According to DFT (r2SCAN), Zr2N2O (C2/m) has a unit-cell edge length a of 10.66 angstrom, a unit-cell parameter b of 4.249 angstrom and a lattice parameter c of 6.912 angstrom. According to DFT (r2SCAN), a zinc substitutional on silicon (Zn_Si) in Mn5Si3-type Zr5Si3 (P63/mcm) (1 out of 12) has a unit-cell edge length a of 7.999 angstrom, a lattice parameter c of 5.592 angstrom, an average of the 11 shortest interatomic distances from the doping site of 2.951 angstrom and a change in cell volume per atom of 0.425 %. According to DFT (r2SCAN), Cd6SSe4Te (P1) has a unit-cell edge length a of 6.162 angstrom, a unit-cell parameter b of 7.538 angstrom and a lattice parameter c of 8.713 angstrom. At the DFT (r2SCAN) level, a silicon substitutional on nitrogen (Si_N) (next to 3 Mg and 2 Ta) in magnesium tantalum nitride Mg2TaN3 (C2/c) (1 out of 24) shows a unit-cell edge length a of 9.490 angstrom, a unit-cell parameter b of 6.204 angstrom, a lattice parameter c of 5.773 angstrom, an average of the 5 shortest interatomic distances from the doping site of 2.312 angstrom and a change in cell volume per atom of 2.046 %.